According to r2SCAN meta-GGA, the (110) surface of MgYAu2 (space group P4/mmm) (7.2-Å-thick slab) has an E_vac − E_F of 3.4 eV.
According to HSE06 hybrid DFT, a Si atom occupying an Al lattice site in SrGa2Al (space group Pnma) (1 of 8 replaced) has a substitutional energy of 0.4 eV.